Computed values

| formula | symmetry | case | method | remark | result | measured |
|---|---|---|---|---|---|---|
| AsNbSi | P4/nmm, no. 129 | (100) surface plane, film 5.2 angstroms in thickness | DFT (r2SCAN) | - | work function 4.6 eV | - |
| lautite (AsCuS) | - | (010) surface plane, film 3.8 angstroms in thickness | DFT (PBE) | - | mean distance to the nearest neighbour 2.227 Å; distance between the film's outermost nuclei 2.138 Å; shortest distance between two atoms 2.205 Å | - |
| Co | Fm-3m | (001) surface, 3.5 Å film | DFT (PBEsol) | - | density of states within about 0.2 eV of the Fermi level 1.252 states/eV per atom; spin polarisation near the Fermi level -74.38 %; largest spin moment on one atom 1.750 μB | - |
| vacancy-ordered double perovskite Cl$_{6}$Rb$_{2}$Te | - | (111) surface plane, film 6.1 angstroms in thickness | DFT (LDA) | - | electron affinity 3.6 eV | - |
| GeS$_{4}$Sn | P2/m, no. 10 | atomically thin sheet, 1L | PBE0@PBE | - | electron affinity 5.0 eV | - |
| K$_{2}$TaNbO$_{6}$ (potassium tantalum niobium oxide) | Fm$\bar{3}$m, no. 225 | neutral Ta-site vacancy ($\mathrm{V_{Ta}}$), 40-atom supercell, elemental reference states | DFT (PBE) | doubtful: it includes the strain energy of another functional's geometry | formation energy 17.2 eV | - |
| rutile HfO$_{2}$ | - | - | HSE06@PBE | - | calculated smallest direct gap 5.806 eV | HfO2 (phase not stated): smallest direct gap = 5.9 eV |
| VSe$_{2}$ (vanadium selenide) | P$\bar{3}$m1, no. 164 | - | DFT (LDA) | - | density of states within about 0.2 eV of the Fermi level 0.806 states/eV per atom; mean Fermi velocity 2.957 10⁵ m/s | - |
| InGaSe$_{2}$ (indium gallium selenide) | P4/mmm, no. 123 | (110) surface plane, film 8.5 angstroms in thickness | PBEsol+D3(BJ) | doubtful: the k-mesh, or the interpolation on it, may be too coarse | work function 4.5 eV | - |
| GaAlO$_{3}$ (gallium aluminum oxide) | R32, no. 155 | neutral O-site vacancy ($\mathrm{V_{O}}$) (site 1 of 2), calculated in a cell of 40 atoms | DFT (PBE) | - | mean outward shift of the defect site's first shell of neighbours -0.014 Å; largest shift of a host atom 0.143 Å | - |
| N$_{8}$Si$_{5}$Zr | I$\bar{4}$, no. 82 | neutral N-site vacancy ($\mathrm{V_{N}}$) (next to 3 Si), calculated in a cell of 28 atoms | vdW-DF-cx | - | net spin moment of the cell 1 μB; largest spin moment on one atom 0.415 μB | - |
| C$_{4}$GeSn$_{3}$ | Pm, no. 6 | - | rev-vdW-DF2 | doubtful: it includes the strain energy of another functional's geometry | energy of mixing from GeC and SnC in the R-3m structure 43.27 meV/atom | - |
| TiSi (titanium silicide) | Cmmm, no. 65 | (010) surface plane, film 8.2 angstroms in thickness | DFT (LDA) | - | work function 3.8 eV | - |
| Cl$_{2}$N$_{2}$TiZr | Pmm2, no. 25 | atomically thin sheet, 3-layer | DFT (PBE) | doubtful | ionization energy 5.6 eV | - |
| InGaN$_{2}$ (indium gallium nitride) | - | film with its surfaces parallel to the (010) planes, roughly 12 angstroms thick, using the ordered phase's crystallographic axes, outermost indium atoms replaced by yttrium | DFT (PBEsol) | - | electron affinity 2.3 eV | - |
| Hg4ZnSe5 | Cm | neutral Se vacancy (site 2 of 5), 30-atom cell, from the pure elements | WC | doubtful: it includes the strain energy of another functional's geometry | formation energy 2.3 eV | - |